First-principles data

amorphous Si3N4 terminated with 4.3 F atoms and 4.3 NH groups per nm², etch step (*N)2(*NH)SiF + HF(g) → (*N)2SiF2···*NH2 (HF adding across the Si-N back bond (to *NH)), Si centre, starting bond lengths Si–F 1.59 Å, Si–N 1.69, 1.80 and 1.84 Å, surface area per cell 1.16 nm² | transition-state theory on r²SCAN+rVV10 (remark: this method missed its lab check on barriers; its edge-sharing tetrahedra may be unusually reactive; one patch of a glass that a learned potential made; one site of one small amorphous model; the surface is metastable, as it has a lower form) | log10 of the rate of crossing the barrier in s⁻¹ (from the gas at 1 Torr, per free site, 25 °C): -17.4 | log10 of the rate of crossing the barrier in s⁻¹ (from the gas at 1 Torr, per free site, 250 °C): -8.9 | log10 of the rate of crossing the barrier in s⁻¹ (from the gas at 1 Torr, per free site, 600 °C): -4.4 | log10 of the rate constant of crossing the barrier in s⁻¹ (from the adsorbed state, 25 °C): -15.5 | log10 of the rate constant of crossing the barrier in s⁻¹ (from the adsorbed state, 250 °C): -3.8 | log10 of the rate constant of crossing the barrier in s⁻¹ (from the adsorbed state, 600 °C): 2.5
α-cristobalite SiO2 cut along the (101) plane and hydroxylated to 4.9 Q³ Si–OH groups per nm², etch step (*NH)Si(CH3)3 + HCl(g) → *NH2 + SiCl(CH3)3(g) (HCl breaking the last Si-N back bond), computational cell spanning 1.63 nm² in the surface plane | transition-state theory on HSE06-D3(BJ)//r²SCAN+rVV10 with a ωB97M-V cluster correction (remark: r2SCAN+rVV10 missed its lab check on barriers; a higher saddle may lie on the way; the saddle covers only a later part of the step) | log10 of the rate of crossing the barrier in s⁻¹ (from the gas at 1 Torr, per free site, 250 °C): -2.1 | log10 of the rate of crossing the barrier in s⁻¹ (from the gas at 1 Torr, per free site, 600 °C): -0.6 | log10 of the rate constant of crossing the barrier in s⁻¹ (from the adsorbed state, 25 °C): -5.8 | log10 of the rate constant of crossing the barrier in s⁻¹ (from the adsorbed state, 250 °C): 2.1 | log10 of the rate constant of crossing the barrier in s⁻¹ (from the adsorbed state, 600 °C): 6.4
Si0.5Ge0.5(100), with OH on each dimer's Si and H on its Ge, on alternate sides of the row, etch step (*Ge)2(*GeH)Si(OH) + HF(g) → (*Ge)2SiF(OH) + *GeH2 (HF breaking the Si-Ge dimer bond), at the Si that starts bonded to O at 1.66, Ge at 2.39, Ge at 2.39 and Ge at 2.46 Å, whose 2.46 Å bond breaks, 1.22 nm² cell | transition-state theory on HSE06-D3(BJ)//r²SCAN+rVV10 (remark: r2SCAN+rVV10 missed its lab check on barriers; one random arrangement of the alloy) | log10 of the rate of crossing the barrier in s⁻¹ (from the gas at 1 Torr, per free site, 25 °C): -15.6 | log10 of the rate of crossing the barrier in s⁻¹ (from the gas at 1 Torr, per free site, 250 °C): -7.7 | log10 of the rate of crossing the barrier in s⁻¹ (from the gas at 1 Torr, per free site, 600 °C): -3.4 | log10 of the rate constant of crossing the barrier in s⁻¹ (from the adsorbed state, 25 °C): -14.2 | log10 of the rate constant of crossing the barrier in s⁻¹ (from the adsorbed state, 250 °C): -2.4 | log10 of the rate constant of crossing the barrier in s⁻¹ (from the adsorbed state, 600 °C): 3.9
Br-terminated Ge(111) (one Br per surface Ge atom), etch step Br2(g) → Br (on a further Br) + Br (on the site's neighbour Br and a further Br), with none of the surface's bonds parted (the first reaction of Br2 near the Ge-Ge back bond of (*Ge)3GeBr), computational cell spanning 1.25 nm² in the surface plane | transition-state theory on r²SCAN+rVV10 (remark: this method missed its lab check on barriers; a lower path may exist; another bond may react more easily) | log10 of the rate of crossing the barrier in s⁻¹ (from the gas at 1 Torr, per free site, 25 °C): -31.1 | log10 of the rate of crossing the barrier in s⁻¹ (from the gas at 1 Torr, per free site, 250 °C): -16.9 | log10 of the rate of crossing the barrier in s⁻¹ (from the gas at 1 Torr, per free site, 600 °C): -9.2 | log10 of the rate constant of crossing the barrier in s⁻¹ (from the adsorbed state, 25 °C): -24.2 | log10 of the rate constant of crossing the barrier in s⁻¹ (from the adsorbed state, 250 °C): -8.7
β-ZrF4(100), ligand transfer F* + SiFCl3 → Cl* + SiF2Cl2, which hands Cl to a top Zr atom (originally bonded to 6 F), 1.54 nm² cell | transition-state theory on rev-vdW-DF2//r²SCAN+rVV10 (remark: r2SCAN+rVV10 missed its lab check on barriers) | log10 of the rate of crossing the barrier in s⁻¹ (from the gas at 1 Torr, per free site, 150 °C): -6.9 | log10 of the rate of crossing the barrier in s⁻¹ (from the gas at 1 Torr, per free site, 250 °C): -5.6 | log10 of the rate of crossing the barrier in s⁻¹ (from the gas at 1 Torr, per free site, 350 °C): -4.7 | log10 of the rate constant of crossing the barrier in s⁻¹ (from the adsorbed state, 150 °C): 0.0 | log10 of the rate constant of crossing the barrier in s⁻¹ (from the adsorbed state, 250 °C): 2.2 | log10 of the rate constant of crossing the barrier in s⁻¹ (from the adsorbed state, 350 °C): 3.8
hydroxylated α-Al2O3(0001) with 15.3 bridging OH/nm², reaction Fe(CO)5 → Fe(CO)4* + CO (neutral ligand's displacement), cell cross-section 1.37 nm² parallel to the surface | transition-state theory on r²SCAN+rVV10 (remark: not checked against measurements) | log10 of the rate of crossing the barrier in s⁻¹ (from the gas at 1 Torr, per free site, 100 °C): -15.6 | log10 of the rate of crossing the barrier in s⁻¹ (from the gas at 1 Torr, per free site, 200 °C): -12.0 | log10 of the rate of crossing the barrier in s⁻¹ (from the gas at 1 Torr, per free site, 300 °C): -9.5 | log10 of the rate of crossing the barrier in s⁻¹ (from the gas at 1 Torr, per free site, 400 °C): -7.8 | log10 of the rate constant of crossing the barrier in s⁻¹ (from the adsorbed state, 100 °C): -10.7 | log10 of the rate constant of crossing the barrier in s⁻¹ (from the adsorbed state, 200 °C): -5.6
Ge(001) surface with a 2×1 surface unit cell and H termination, reaction SnCl2(g) + H* → SnHCl2* (insertion in a surface bond) at a surface Sn atom next to Ge, cell cross-section 2.56 nm² parallel to the surface | transition-state theory on HSE06-D3(BJ)//r²SCAN+rVV10 with a CCSD(T) cluster correction (remark: not checked against measurements) | log10 of the rate of crossing the barrier in s⁻¹ (from the gas at 1 Torr, per free site, 300 °C): -3.4 | log10 of the rate of crossing the barrier in s⁻¹ (from the gas at 1 Torr, per free site, 400 °C): -2.7 | log10 of the rate of crossing the barrier in s⁻¹ (from the gas at 1 Torr, per free site, 500 °C): -2.1 | log10 of the rate constant of crossing the barrier in s⁻¹ (from the adsorbed state, 300 °C): 1.3 | log10 of the rate constant of crossing the barrier in s⁻¹ (from the adsorbed state, 400 °C): 3.0 | log10 of the rate constant of crossing the barrier in s⁻¹ (from the adsorbed state, 500 °C): 4.3
GaAs(110) surface without adsorbates, reaction Ga(CH3)3(g) → Ga(CH3)2* + CH3* (dissociative adsorption; Ga(CH3)2 goes to the Sb atom and CH3 to the Ga atom) at two bonded surface atoms (bare Ga and bare Sb), cell cross-section 1.35 nm² parallel to the surface | transition-state theory on r²SCAN+rVV10 (remark: this method missed its lab check on barriers) | log10 of the rate of crossing the barrier in s⁻¹ (from the gas at 1 Torr, per free site, 400 °C): 3.7 | log10 of the rate of crossing the barrier in s⁻¹ (from the gas at 1 Torr, per free site, 550 °C): 3.0 | log10 of the rate of crossing the barrier in s⁻¹ (from the gas at 1 Torr, per free site, 700 °C): 2.5 | log10 of the rate constant of crossing the barrier in s⁻¹ (from the adsorbed state, 400 °C): 10.9 | log10 of the rate constant of crossing the barrier in s⁻¹ (from the adsorbed state, 550 °C): 11.2 | log10 of the rate constant of crossing the barrier in s⁻¹ (from the adsorbed state, 700 °C): 11.4
otherwise clean InSb(110), reaction PH3(g) + Cl* → PH2* + HCl(g) (exchange with a surface group; the molecule's H atom bonds to the surface group's Cl atom, and the rest of the molecule stays on the surface) at a surface In atom, a neighbouring Sb bears H, 1.80 nm² cell | transition-state theory on rev-vdW-DF2//r²SCAN+rVV10 (remark: not checked against measurements; the barrier may be largely the molecule's release from another site; the products lie above the transition state; the saddle may be that of another motion) | log10 of the rate of crossing the barrier in s⁻¹ (from the gas at 1 Torr, per free site, 300 °C): -1.2 | log10 of the rate of crossing the barrier in s⁻¹ (from the gas at 1 Torr, per free site, 400 °C): -0.5 | log10 of the rate of crossing the barrier in s⁻¹ (from the gas at 1 Torr, per free site, 500 °C): 0.1 | log10 of the rate constant of crossing the barrier in s⁻¹ (from the adsorbed state, 300 °C): 3.6 | log10 of the rate constant of crossing the barrier in s⁻¹ (from the adsorbed state, 400 °C): 5.0 | log10 of the rate constant of crossing the barrier in s⁻¹ (from the adsorbed state, 500 °C): 6.1
Si(111), with one OH on each top Si atom, reaction O-H* + AlMe3 → O-AlMe2* + CH4 (first ligand exchange), calculated in a cell of 1.15 square nanometers | transition-state theory on r²SCAN+rVV10 (remark: this method missed its lab check on barriers) | log10 of the rate of crossing the barrier in s⁻¹ (from the gas at 1 Torr, per free site, 400 °C): 4.5 | log10 of the rate constant of crossing the barrier in s⁻¹ (from the adsorbed state, 100 °C): 7.6 | log10 of the rate constant of crossing the barrier in s⁻¹ (from the adsorbed state, 200 °C): 8.7 | log10 of the rate constant of crossing the barrier in s⁻¹ (from the adsorbed state, 300 °C): 9.4 | log10 of the rate constant of crossing the barrier in s⁻¹ (from the adsorbed state, 400 °C): 9.9
amorphous AlOF, ligand transfer F* + CCl4 → Cl* + CFCl3, which hands Cl to a top Al atom (originally bonded to 4 F and 2 O), simulation cell with a 1.39 nm² cross-section parallel to the surface | transition-state theory on r²SCAN+rVV10 (remark: this method missed its lab check on barriers; a higher saddle may lie on the way; one site of one small amorphous model; the starting site has a lower form) | log10 of the rate of crossing the barrier in s⁻¹ (from the gas at 1 Torr, per free site, 150 °C): -6.0 | log10 of the rate of crossing the barrier in s⁻¹ (from the gas at 1 Torr, per free site, 250 °C): -4.5 | log10 of the rate of crossing the barrier in s⁻¹ (from the gas at 1 Torr, per free site, 350 °C): -3.5 | log10 of the rate constant of crossing the barrier in s⁻¹ (from the adsorbed state, 150 °C): -0.9 | log10 of the rate constant of crossing the barrier in s⁻¹ (from the adsorbed state, 250 °C): 1.6 | log10 of the rate constant of crossing the barrier in s⁻¹ (from the adsorbed state, 350 °C): 3.3
adsorbate-free Ni(100), etch step CF4(g) → CF3 (on 3 Ni) + F (on 2 Ni) (CF4 breaking its C-F bond), simulation cell with a 0.96 nm² cross-section parallel to the surface | transition-state theory on r²SCAN+rVV10 (remark: not checked against measurements) | log10 of the rate of crossing the barrier in s⁻¹ (from the gas at 1 Torr, per free site, 25 °C): -16.1 | log10 of the rate of crossing the barrier in s⁻¹ (from the gas at 1 Torr, per free site, 250 °C): -7.5 | log10 of the rate of crossing the barrier in s⁻¹ (from the gas at 1 Torr, per free site, 600 °C): -2.7 | log10 of the rate constant of crossing the barrier in s⁻¹ (from the adsorbed state, 25 °C): -9.6 | log10 of the rate constant of crossing the barrier in s⁻¹ (from the adsorbed state, 250 °C): 0.2
bare α-MoO3(010), ligand transfer O* + WOF4 → O-WOF3* + F*, which hands F to a top Mo atom (originally bonded to 6 O), 1.29 nm² cell | transition-state theory on rev-vdW-DF2//r²SCAN+rVV10 (remark: not checked against measurements; a higher saddle may lie on the way; a lower path may exist; the slab may be too thin) | log10 of the rate of crossing the barrier in s⁻¹ (from the gas at 1 Torr, per free site, 150 °C): -8.8 | log10 of the rate of crossing the barrier in s⁻¹ (from the gas at 1 Torr, per free site, 250 °C): -7.1 | log10 of the rate of crossing the barrier in s⁻¹ (from the gas at 1 Torr, per free site, 350 °C): -6.0 | log10 of the rate constant of crossing the barrier in s⁻¹ (from the adsorbed state, 150 °C): -1.3 | log10 of the rate constant of crossing the barrier in s⁻¹ (from the adsorbed state, 250 °C): 1.3 | log10 of the rate constant of crossing the barrier in s⁻¹ (from the adsorbed state, 350 °C): 3.0
clean InN(000-1) surface with indium adatoms in a (2×2) arrangement, reaction C3H8(g) → CH(CH3)2* + H* (dissociative adsorption; CH(CH3)2 goes to the In adatom and H to the N rest atom) at an adatom and the nearest rest atom (bare In and bare N), cell cross-section 1.30 nm² parallel to the surface | transition-state theory on rev-vdW-DF2//r²SCAN+rVV10 (remark: r2SCAN+rVV10 missed its lab check on barriers; a spin crossing wasn't calculated) | log10 of the rate of crossing the barrier in s⁻¹ (from the gas at 1 Torr, per free site, 400 °C): 2.3 | log10 of the rate of crossing the barrier in s⁻¹ (from the gas at 1 Torr, per free site, 550 °C): 2.5 | log10 of the rate of crossing the barrier in s⁻¹ (from the gas at 1 Torr, per free site, 700 °C): 2.6 | log10 of the rate constant of crossing the barrier in s⁻¹ (from the adsorbed state, 400 °C): 10.9 | log10 of the rate constant of crossing the barrier in s⁻¹ (from the adsorbed state, 550 °C): 11.4 | log10 of the rate constant of crossing the barrier in s⁻¹ (from the adsorbed state, 700 °C): 11.7
AlN (10-10) surface, OH:Al = 1:1 and H:N = 1:1 in the top layer, OH on Al and H on N, reaction O-H* + InMe3 → O-InMe2* + CH4 (first ligand exchange), cell cross-section 0.93 nm² parallel to the surface | transition-state theory on r²SCAN+rVV10 (remark: this method missed its lab check on barriers) | log10 of the rate of crossing the barrier in s⁻¹ (from the gas at 1 Torr, per free site, 200 °C): 4.1 | log10 of the rate of crossing the barrier in s⁻¹ (from the gas at 1 Torr, per free site, 300 °C): 3.3 | log10 of the rate of crossing the barrier in s⁻¹ (from the gas at 1 Torr, per free site, 400 °C): 2.7 | log10 of the rate constant of crossing the barrier in s⁻¹ (from the adsorbed state, 100 °C): 6.4 | log10 of the rate constant of crossing the barrier in s⁻¹ (from the adsorbed state, 200 °C): 7.7 | log10 of the rate constant of crossing the barrier in s⁻¹ (from the adsorbed state, 300 °C): 8.6
GaAs (110) (clean surface, in-plane strain +1.5%), reaction PH3(g) → PH2* + H* (dissociative adsorption; PH2 goes to the Ga atom and H to the As atom) at two bonded surface atoms (bare Ga and bare As), cell cross-section 1.39 nm² parallel to the surface | transition-state theory on r²SCAN+rVV10 (remark: this method missed its lab check on barriers) | log10 of the rate of crossing the barrier in s⁻¹ (from the gas at 1 Torr, per free site, 400 °C): -1.4 | log10 of the rate of crossing the barrier in s⁻¹ (from the gas at 1 Torr, per free site, 550 °C): -0.6 | log10 of the rate of crossing the barrier in s⁻¹ (from the gas at 1 Torr, per free site, 700 °C): -0.1 | log10 of the rate constant of crossing the barrier in s⁻¹ (from the adsorbed state, 400 °C): 3.1 | log10 of the rate constant of crossing the barrier in s⁻¹ (from the adsorbed state, 550 °C): 4.8 | log10 of the rate constant of crossing the barrier in s⁻¹ (from the adsorbed state, 700 °C): 6.0
clean InAs(111)B-(2×2) surface, reaction In(CH3)3(g) → In(CH3)2* + CH3* (dissociative adsorption) at two atoms of one trimer (bare As and bare As), cell cross-section 1.92 nm² parallel to the surface | transition-state theory on r²SCAN+rVV10 (remark: this method missed its lab check on barriers) | log10 of the rate of crossing the barrier in s⁻¹ (from the gas at 1 Torr, per free site, 400 °C): -3.9 | log10 of the rate of crossing the barrier in s⁻¹ (from the gas at 1 Torr, per free site, 550 °C): -3.1 | log10 of the rate of crossing the barrier in s⁻¹ (from the gas at 1 Torr, per free site, 700 °C): -2.5 | log10 of the rate constant of crossing the barrier in s⁻¹ (from the adsorbed state, 400 °C): 3.9 | log10 of the rate constant of crossing the barrier in s⁻¹ (from the adsorbed state, 550 °C): 5.5 | log10 of the rate constant of crossing the barrier in s⁻¹ (from the adsorbed state, 700 °C): 6.5
LaF3 (0001), ligand transfer F* + SiCl3(CH3) → Cl* + SiFCl2(CH3), which hands Cl to a top La atom (originally bonded to 9 F), simulation cell with a 1.33 nm² cross-section parallel to the surface | transition-state theory on r²SCAN+rVV10 (remark: this method missed its lab check on barriers; other bonds change too) | log10 of the rate of crossing the barrier in s⁻¹ (from the gas at 1 Torr, per free site, 150 °C): 4.2 | log10 of the rate of crossing the barrier in s⁻¹ (from the gas at 1 Torr, per free site, 250 °C): 3.6 | log10 of the rate of crossing the barrier in s⁻¹ (from the gas at 1 Torr, per free site, 350 °C): 3.1 | log10 of the rate constant of crossing the barrier in s⁻¹ (from the adsorbed state, 150 °C): 9.8 | log10 of the rate constant of crossing the barrier in s⁻¹ (from the adsorbed state, 250 °C): 10.4 | log10 of the rate constant of crossing the barrier in s⁻¹ (from the adsorbed state, 350 °C): 10.8
monoclinic HfO2(-111), bare, reaction Si2H6 → SiH3* + SiH3* (dissociative adsorption), calculated in a cell of 1.31 square nanometers | transition-state theory on r²SCAN+rVV10 (remark: this method missed its lab check on barriers; a barrierless path may exist; a higher saddle may lie on the way) | log10 of the rate of crossing the barrier in s⁻¹ (from the gas at 1 Torr, per free site, 300 °C): 4.4 | log10 of the rate of crossing the barrier in s⁻¹ (from the gas at 1 Torr, per free site, 400 °C): 3.9 | log10 of the rate constant of crossing the barrier in s⁻¹ (from the adsorbed state, 100 °C): 5.6 | log10 of the rate constant of crossing the barrier in s⁻¹ (from the adsorbed state, 200 °C): 7.3 | log10 of the rate constant of crossing the barrier in s⁻¹ (from the adsorbed state, 300 °C): 8.5 | log10 of the rate constant of crossing the barrier in s⁻¹ (from the adsorbed state, 400 °C): 9.3
clean GaP(110) slab, etch step PF3(g) → F (on 1 Ga) + PF2 (on 1 P) (PF3 breaking its P-F bond), simulation cell with a 1.25 nm² cross-section parallel to the surface | transition-state theory on ωB97M-V//r²SCAN+rVV10 (remark: not checked against measurements) | log10 of the rate of crossing the barrier in s⁻¹ (from the gas at 1 Torr, per free site, 25 °C): -4.2 | log10 of the rate of crossing the barrier in s⁻¹ (from the gas at 1 Torr, per free site, 250 °C): -2.0 | log10 of the rate of crossing the barrier in s⁻¹ (from the gas at 1 Torr, per free site, 600 °C): -0.6 | log10 of the rate constant of crossing the barrier in s⁻¹ (from the adsorbed state, 25 °C): 0.6 | log10 of the rate constant of crossing the barrier in s⁻¹ (from the adsorbed state, 250 °C): 5.4 | log10 of the rate constant of crossing the barrier in s⁻¹ (from the adsorbed state, 600 °C): 8.1
4H-SiC(0001) with one H adatom on each top-layer Si, reaction Si-H* + AlMe3 → Si-AlMe2* + CH4 (ligand exchange on a hydrogen-ended surface), calculated in a cell of 0.98 square nanometers | transition-state theory on HSE06-D3(BJ)//r²SCAN+rVV10 (remark: not checked against measurements; on the hexagonally stacked one of this polytype's two terraces) | log10 of the rate of crossing the barrier in s⁻¹ (from the gas at 1 Torr, per free site, 100 °C): -15.6 | log10 of the rate of crossing the barrier in s⁻¹ (from the gas at 1 Torr, per free site, 200 °C): -12.4 | log10 of the rate of crossing the barrier in s⁻¹ (from the gas at 1 Torr, per free site, 300 °C): -10.3 | log10 of the rate of crossing the barrier in s⁻¹ (from the gas at 1 Torr, per free site, 400 °C): -8.8 | log10 of the rate constant of crossing the barrier in s⁻¹ (from the adsorbed state, 100 °C): -10.0 | log10 of the rate constant of crossing the barrier in s⁻¹ (from the adsorbed state, 200 °C): -5.4
diamond(111) fully terminated by H, one per top-layer C atom, etch step (*C)2CH2 + H(g) → (*C)CH3 + *C• (H• breaking the C-C back bond; once the site has reacted with 1 H2), simulation cell with a 0.88 nm² cross-section parallel to the surface | transition-state theory on rev-vdW-DF2//r²SCAN+rVV10 (remark: r2SCAN+rVV10 missed its lab check on barriers; semilocal DFT tends to lower or remove radicals' barriers) | log10 of the rate of crossing the barrier in s⁻¹ (from the gas at 1 Torr, per free site, 25 °C): -8.1 | log10 of the rate of crossing the barrier in s⁻¹ (from the gas at 1 Torr, per free site, 250 °C): -2.4 | log10 of the rate of crossing the barrier in s⁻¹ (from the gas at 1 Torr, per free site, 600 °C): 0.6 | log10 of the rate constant of crossing the barrier in s⁻¹ (from the adsorbed state, 25 °C): -3.1
bare (001) surface of monoclinic WO3, etch step HF(g) → F (on 1 W) + H (on 1 O) (HF splitting its H-F bond, starting over W and O), simulation cell with a 1.08 nm² cross-section parallel to the surface | transition-state theory on RPBE//r²SCAN+rVV10 (remark: not checked against measurements) | log10 of the rate of crossing the barrier in s⁻¹ (from the gas at 1 Torr, per free site, 250 °C): 0.9 | log10 of the rate of crossing the barrier in s⁻¹ (from the gas at 1 Torr, per free site, 600 °C): 1.2
a-Si2N2O with coverages of 1.7 nm⁻² for NH2, 3.4 nm⁻² for OH and 3.4 nm⁻² for NH, etch step (*N)(*O)2Si(NH2) + H2O(g) → (*N)(*O)Si(NH2)(OH) + *OH (H2O breaking the Si-O back bond), 1.18 nm² slab cell, reaction at the Si with starting bonds of 1.63 and 1.64 Å to O and 1.71 and 1.72 Å to N, of which the 1.63 Å one is cleaved | transition-state theory on r²SCAN+rVV10 (remark: this method missed its lab check on barriers; a higher saddle may lie on the way; its edge-sharing tetrahedra may be unusually reactive; one patch of a glass that a learned potential made; one site of one small amorphous model; the surface is metastable, as it has a lower form) | log10 of the rate of crossing the barrier in s⁻¹ (from the gas at 1 Torr, per free site, 250 °C): -4.4 | log10 of the rate of crossing the barrier in s⁻¹ (from the gas at 1 Torr, per free site, 600 °C): -1.9 | log10 of the rate constant of crossing the barrier in s⁻¹ (from the adsorbed state, 25 °C): -12.2 | log10 of the rate constant of crossing the barrier in s⁻¹ (from the adsorbed state, 250 °C): -1.6 | log10 of the rate constant of crossing the barrier in s⁻¹ (from the adsorbed state, 600 °C): 4.0